Within r²SCAN+rVV10, initially bare bixbyite In2O3(111), after replacing 6.8 O per nm² by 2 Cl each (1.78 nm² cell) (remark: a rebuilt layer, which a real surface needn't reach; from a provisional projection) is found to have a mean Cl-In ICOHP (added Cl bonded to 3 In) of -2.53 eV and a mean Cl-In bond order ICOBI (added Cl bonded to 3 In) of 0.34.